{"formula": "nickel disilicide", "sg": "Fm-3m", "xc": "PBE", "K0 [GPa]": 145}
{"formula": "indium aluminum nitride In2AlN3", "sg": "Cmc21", "xc": "SevenNet-0 (machine-learned potential)", "volume per atom [Å³ per atom]": 14.1}